## the transition state of the gas-phase ligand exchange NbI5 + BCl3 → NbClI4 + BCl2I, singlet path, step 2 of 2
ωB97X-D3(BJ) results
Nb-I internuclear distance for the bond broken in going from reactants to products: 2.99 angstrom
Nb-I MBO (bond broken on reaction): 0.55
B-Cl internuclear distance for the bond broken in going from reactants to products: 2.47 angstrom
B-Cl MBO (bond broken on reaction): 0.29
r(Nb–Cl) for the bond made in the reaction: 2.40 angstrom
Mayer bond order of the Nb–Cl bond formed in the reaction: 0.89

## the gas-phase protolysis NbI5 + HN(CH3)2 → Nb(N(CH3)2)I4 + HI
ωB97X-D3(BJ) results
first reactant's reacting Nb–I bond length: 2.60 angstrom
Mayer bond order (MBO) of the reactive Nb–I bond in the first reactant: 1.27
Hirshfeld partial charge on the Nb atom of the first reactant: 0.46 e
length of the reacting H–N bond in the second reactant: 1.01 angstrom
BO_Mayer(H–N) of the reacting bond in reactant 2: 0.98